Simulation summary

Calculations on a (110)-oriented orthorhombic NiCoGe surface in Pmc2_1, orthorhombic (10.0-Å-thick slab) with HISS yield an electronic DOS in a window of about ±0.2 eV centered on the Fermi energy of 0.244 states/eV per atom, a spin polarization around the Fermi energy of 6.92 % and a maximum spin magnetic moment on a single atom of 1.795 Bohr magnetons. With AM05, we obtain for cubic SnNbBa2O6 in Fm-3m, cubic a computed electronic band gap of 0.00 eV. Calculations on a neutral Nb antisite on the Mn site in tetragonal Ru2MnNb in P4/mmm, tetragonal (32 atoms/cell) with GGA-PBEsol yield an electronic DOS in a window of about ±0.4 eV centered on the Fermi energy of 0.673 states/eV per atom, a spin polarization around the Fermi energy of 18.12 %, a net spin magnetic moment per cell of 27.23 Bohr magnetons and a maximum spin magnetic moment on a single atom of 3.425 Bohr magnetons. Calculations on orthorhombic AuAg2Pd5 in Cmmm, orthorhombic with PET-MAD-S 1.6 (machine-learned potential) yield a polycrystalline transverse sound velocity of 1.838 km s⁻¹ and a θ_D from the mean sound velocity of 245.7 K. Calculations on orthorhombic VSmO3 in Pnma, orthorhombic with GGA-PBEsol yield a lattice constant a of 5.376 Å, a length of lattice vector b of 7.608 Å, a c-axis lattice parameter of 5.371 Å, a crystal density of 7.539 g/cm3, a mean nearest-neighbour distance of 2.026 Å and a minimum distance between any two atoms of 1.921 Å. When VSmO3 (Pnma) is measured, a = 3.89 Å (perovskite, pseudocubic cell, on the paper's own axes) and the density is 7.03 g/cm³ (perovskite, from unit-cell volume). With GGA-PBEsol, we obtain for the (110) surface of Mo5Pt4 in I4/mmm (11.8 Å film) a surface formation energy of 2.53 J m⁻². With r²SCAN, we obtain for a neutral Sn-on-Ga antisite in Fe3GaSn2 in P6/mmm (36-atom cell, from the pure elements) a formation enthalpy of 0.48 eV. Calculations on NiSe4S2F2 in Cm with rev-vdW-DF2 yield a Se–neighbour distance averaged over the 2 closest atoms of 2.336 Å. With r²SCAN, we obtain for Na substituting for Ca in Ca3InO in Pm-3m (8.33% Na) a volume change per atom of -0.291 %. With SevenNet-l3i5+D3(BJ) (machine-learned potential), we obtain for a neutral In vacancy (site 2 of 2) in In2Al3BAs6 in Cm (36-atom cell, from the pure elements) a formation enthalpy of 1.10 eV. Calculations on a (10-11)-oriented trigonal Al2ScSi2 surface in P-3m1, trigonal (9.3-Å-thick slab) with r²SCAN yield a mean nearest-neighbour distance of 2.505 Å, a film thickness t from the outermost nuclear positions of 7.542 Å and a minimum distance between any two atoms of 2.410 Å. With HSE, we obtain for a (100)-oriented orthorhombic BaSrCdPBi surface in Cmc2_1, orthorhombic (6.9-Å-thick slab) a mean nearest-neighbour distance of 2.855 Å, a film thickness t from the outermost nuclear positions of 5.148 Å and a minimum distance between any two atoms of 2.507 Å. Calculations on a (110)-oriented tetragonal Ru5TiSi4 surface in P4/mmm, tetragonal (8.3-Å-thick slab) with r²SCAN yield an electron work function of 4.80 eV. With rev-vdW-DF2, we obtain for a Sb dopant on a Te site (site 2 of 3) in trigonal NbHf2S3Te3 in P3m1, trigonal (1-in-12 replacement) (remark: doubtful: it includes the strain energy of another functional's geometry) a substitution energy E_sub of 1.13 eV. With TASK, we obtain for a (111)-oriented L12 zirconium trialuminide surface in Pm-3m, cubic (11.8-Å-thick slab) an electronic DOS in a window of about ±0.2 eV centered on the Fermi energy of 0.238 states/eV per atom. Calculations on tetragonal SnGaAg2Se4 in I-4, tetragonal with r2SCAN+D3(BJ) yield an electronic DOS in a window of about ±0.4 eV centered on the Fermi energy of 0.308 states/eV per atom. With HSE, we obtain for Te substituting for Ti in TiS2 in I41/amd (1 in 8) (remark: doubtful: it includes the strain energy of another functional's geometry) a substitution energy E_sub of 4.70 eV. With GGA-PBEsol, we obtain for trigonal BiCaKI6 in P312, trigonal (remark: without LO-TO splitting) a highest optical phonon frequency at Γ of 183 cm^-1. With r²SCAN, we obtain for a (11-20)-oriented rhombohedral Al5NiCo2Ru2 surface in R-3m, rhombohedral (8.2-Å-thick slab) a surface formation energy of 2.44 J m⁻². With r²SCAN, we obtain for the (110) surface of LaRhGe in I41md (4.6 Å film) a mean nearest-neighbour distance of 2.508 Å, a film thickness t from the outermost nuclear positions of 3.140 Å and a minimum distance between any two atoms of 2.386 Å. Calculations on a (11-20)-oriented rhombohedral Ga2In2BAs5 surface in R3m, rhombohedral (8.0-Å-thick slab) with r2SCAN+D3(BJ) (remark: doubtful: it includes the strain energy of another functional's geometry) yield a surface formation energy of 0.55 J m⁻². With HSE06+D3(BJ), we obtain for a Sn dopant on a Se site in β-gallium selenide (1-in-16 replacement) a computed electronic gap between occupied and empty levels of 0.000 eV. Calculations on rhombohedral Ca3Ba3AsP5 in R3, rhombohedral with MACE-MPA-0 (machine-learned potential) yield a K_0 of 45 GPa. With PET-OMat-S (machine-learned potential), we obtain for a neutral Co-on-Ag antisite in CoAgAl2 in Fm-3m (32-atom cell, from the pure elements) a formation enthalpy of -1.57 eV. With HSE, we obtain for a (10-11)-oriented rhombohedral W6V7 surface in R-3m, rhombohedral (4.2-Å-thick slab) (remark: doubtful: it includes the strain energy of another functional's geometry) a surface formation energy of 3.37 J m⁻². With r²SCAN, we obtain for monoclinic Ag4K4Rb4As3P in Cm, monoclinic (remark: doubtful) a m_h* (harmonic average over directions) of 2.703 m₀. Calculations on monoclinic Sn4Si2Ge5N in Cm, monoclinic (small pair separation) with PET-MAD-S 1.6 (machine-learned potential) (remark: doubtful: the cells may differ in a second way, such as a distortion that only some of them made, so their differences needn't come from the stated change) yield a binding energy E_b of the defect pair (negative for attraction) of -1.307 eV. Calculations on RbSrSb in P4/nmm with GGA-PBEsol yield a formation energy per atom of -0.76 eV per atom. With GGA-PBEsol, we obtain for monoclinic Hg2CdSeTe2 in C2, monoclinic an electron effective mass of 0.49 m₀. With r2SCAN+rVV10, we obtain for a neutral vacant Fe site (next to 4 Fe and 8 Mn) in orthorhombic Fe3Mn5 in Cmmm, orthorhombic (in the manganese-rich limit, using a cell of 32 atoms) (remark: doubtful: it includes the strain energy of another functional's geometry) a formation enthalpy of 2.12 eV. Calculations on a (100)-oriented tetragonal AuScBa surface in P4/nmm, tetragonal (14.5-Å-thick slab) with GGA-PBEsol yield an electronic DOS in a window of about ±0.2 eV centered on the Fermi energy of 1.491 states/eV per atom. With vdW-DF3-opt1, we obtain for a (010)-oriented monoclinic TiHf2C2 surface in C2/m, monoclinic (9.2-Å-thick slab) an electron work function of 3.97 eV.